Computed values

Task: estimate the SevenNet-0+D3(BJ) (machine-learned potential) result for GaAlO3 (R3c, rhombohedral).
Answer: energy relative to the R32 order -6.877 meV/atom